DFT results

According to GFN1-xTB (tight binding), In₂AlP₂As (I4̄m2) (biaxially strained by +1.6% in the (001) plane, cell otherwise fixed) has a lowest zone-centre optic mode frequency (negative when imaginary) of 39.98 cm^-1.